Calculated properties

hexagonal ScNiSi (P-62m, hexagonal); DFT-PBEsol; N(E) within ~0.2 eV of E_F 0.371 states/eV per atom; G_VRH 81.87 GPa; Hill Young's modulus E_H 207.0 GPa; elastic stiffness constant C11 247.1 GPa; elastic stiffness constant C12 79.20 GPa; elastic stiffness constant C13 112.1 GPa
Ta5V (P4/mmm); hybrid DFT (HSE06); N(E) within ~0.2 eV of E_F 1.127 states/eV per atom
α-Ti (P63/mmc), -2.4% biaxial strain in the (10-10) plane; TM; N(E) within ~0.2 eV of E_F 1.093 states/eV per atom; mean Fermi speed 2.826 10⁵ m/s; strain energy E_s 15.22 meV per atom; mean in-plane normal stress in the tension-positive convention -4.787 GPa
tetragonal Ru2Al3 (I4/mmm, tetragonal), -1% uniaxial strain along [100]; DFT-PBEsol; N(E) within ~0.2 eV of E_F 0.287 states/eV per atom; strain energy E_s 1.179 meV per atom; uniaxial stress (tension positive) -2.737 GPa
ErFe2Si2 (I4/mmm), +2% biaxial strain in the (001) plane, other dimensions held; DFT-PBEsol (remark: doubtful); N(E) within ~0.2 eV of E_F 2.189 states/eV per atom
monoclinic NbV2In3 (C2/m, monoclinic); rev-vdW-DF2; N(E) within ~0.2 eV of E_F 0.869 states/eV per atom
orthorhombic ordered MoSi0.5Ge1.5 (Amm2, orthorhombic); HISS+SOC; N(E) within ~0.2 eV of E_F 0.048 states/eV per atom
tetragonal WCu4Al3 (I4/mmm, tetragonal); WC; N(E) within ~0.2 eV of E_F 0.314 states/eV per atom
CoSn2 (Fm-3m), +1% biaxial strain in the (001) plane; DFT (r2SCAN); N(E) within ~0.2 eV of E_F 0.566 states/eV per atom; mean Fermi speed 5.799 10⁵ m/s; strain energy E_s 2.296 meV per atom; mean in-plane normal stress in the tension-positive convention 1.890 GPa
tetragonal BaMg3La2 (P4/mmm, tetragonal), -4.5% uniaxial strain along [110], other dimensions held; DFT (LDA); N(E) within ~0.2 eV of E_F 0.874 states/eV per atom; strain energy E_s 14.38 meV per atom; uniaxial stress (tension positive) -3.312 GPa
Zr4SbC2As (P-6m2); r2SCAN+SOC (remark: doubtful: the average over energy may be far from the value at the Fermi level itself, and can even change the other way); N(E) within ~0.2 eV of E_F 0.517 states/eV per atom
rhombohedral Mn (R-3m, rhombohedral), -1% biaxial strain in the (0001) plane; hybrid DFT (HSE06); N(E) within ~0.2 eV of E_F 0.832 states/eV per atom; mean Fermi speed 3.678 10⁵ m/s; strain energy E_s 4.838 meV per atom; mean in-plane normal stress in the tension-positive convention -7.618 GPa
AgIn2 (P4/nmm); mBEEF; N(E) within ~0.2 eV of E_F 0.337 states/eV per atom
monoclinic TaPtSe3Te (Cm, monoclinic), -3.6% biaxial strain in the (100) plane, other dimensions held; rVV10 (remark: doubtful: the average over energy may be far from the value at the Fermi level itself, and can even change the other way); N(E) within ~0.2 eV of E_F 0.563 states/eV per atom
orthorhombic B4AlSb3As2 (Imm2, orthorhombic), +1.5% uniaxial strain along [001]; AM05; N(E) within ~0.2 eV of E_F 0.081 states/eV per atom
cubic NbNi2In (Fm-3m, cubic); r2SCAN+rVV10; N(E) within ~0.2 eV of E_F 0.594 states/eV per atom; mean Fermi speed 3.513 10⁵ m/s
Ta4N3 (I4/mmm), +1.6% uniaxial strain along [001]; r2SCAN+SOC; N(E) within ~0.2 eV of E_F 0.265 states/eV per atom; strain energy E_s 4.926 meV per atom; uniaxial stress (tension positive) 8.066 GPa
cubic ZrPd2Cd (Fm-3m, cubic); hybrid DFT (HSE06); N(E) within ~0.2 eV of E_F 0.495 states/eV per atom; mean Fermi speed 6.335 10⁵ m/s
trigonal MgYIr2Ga2 (P-3m1, trigonal); mTASK; N(E) within ~0.2 eV of E_F 0.202 states/eV per atom
tetragonal CaLaRu2Sn2 (P4mm, tetragonal), +4.5% biaxial strain in the (001) plane; DFT-PBEsol; N(E) within ~0.2 eV of E_F 0.626 states/eV per atom; strain energy E_s 51.31 meV per atom; mean in-plane normal stress in the tension-positive convention 7.315 GPa
orthorhombic Pb3Ge5 (Amm2, orthorhombic); DFT-PBEsol; N(E) within ~0.2 eV of E_F 0.207 states/eV per atom; G_VRH 17.08 GPa; Hill Young's modulus E_H 45.55 GPa; Poisson's ratio from the Hill-averaged bulk and shear moduli 0.334; longitudinal acoustic velocity (polycrystalline average) 3.129 km/s; transverse elastic wave velocity in the polycrystal 1.564 km/s
Sc4SiGeS2 (I-4m2); DFT (LDA); N(E) within ~0.2 eV of E_F 0.235 states/eV per atom
rhombohedral ordered Si2.5Ge1.5C (R3m, rhombohedral), at 4 GPa; hybrid DFT (HSE06); N(E) within ~0.2 eV of E_F 0.087 states/eV per atom
InGaSb2 (Pmm2); TASK; N(E) within ~0.2 eV of E_F 0.329 states/eV per atom; mean Fermi speed 11.88 10⁵ m/s
hexagonal ScS (P6_3/mmc, hexagonal); DFT-PBEsol; N(E) within ~0.2 eV of E_F 0.608 states/eV per atom; mean Fermi speed 3.995 10⁵ m/s; G_VRH 68.01 GPa; Hill Young's modulus E_H 168.8 GPa; elastic stiffness constant C11 170.9 GPa; elastic stiffness constant C12 54.47 GPa
orthorhombic LaPd2Al (Pmmn, orthorhombic), on the lattice of SrPd2Al; r2SCAN+rVV10 (remark: doubtful); N(E) within ~0.2 eV of E_F 0.567 states/eV per atom
cubic Ni3In (Pm-3m, cubic), +2.4% uniaxial strain along [001]; DFT (LDA); N(E) within ~0.2 eV of E_F 1.177 states/eV per atom; mean Fermi speed 2.113 10⁵ m/s; spin polarisation of the electronic states near the Fermi level -39.62 %; maximum local spin moment 0.223 μ_B
orthorhombic ordered ScGa0.5Al1.5 (Pmm2, orthorhombic); optB88-vdW; N(E) within ~0.2 eV of E_F 0.390 states/eV per atom
orthorhombic Ag8CuNi (Cmmm, orthorhombic); HISS; N(E) within ~0.2 eV of E_F 0.224 states/eV per atom
HfRuRhGa (F-43m); TPSS; N(E) within ~0.2 eV of E_F 0.093 states/eV per atom
tetragonal TiNbMoAl (P4mm, tetragonal), +5.4% shear strain between [001] and [110]; hybrid DFT (HSE06); N(E) within ~0.2 eV of E_F 0.303 states/eV per atom; mean Fermi speed 3.482 10⁵ m/s; strain energy E_s 11.90 meV per atom; shear stress σ_s 4.385 GPa
monoclinic ordered Sn0.5Ge0.25Si0.25 (C2, monoclinic), -1.2% uniaxial strain along [100]; DFT-PBEsol; N(E) within ~0.2 eV of E_F 0.020 states/eV per atom; strain energy E_s 1.133 meV per atom; uniaxial stress (tension positive) -1.104 GPa